amorphous InGaZnO4 (cooled at 270 K/ps), O atom (bonded to 2 In and 2 Zn; 3.86 Å from the defect) at interstitial H (charge -1; as a hydroxyl; nearest metals Ga at 2.5 Å, In at 2.7 Å, Zn at 3.0 Å, In at 3.4 Å and In at 3.5 Å) | r²SCAN (remark: such values missed their lab check; a learned potential made the glass; it may ionize in a larger cell; metals trap two of the electrons, and in HSE06 such forms are almost never as stable as charge +1) | nuclear quadrupole coupling constant C_Q of ¹⁷O: -1.11 MHz | quadrupolar asymmetry: 0.67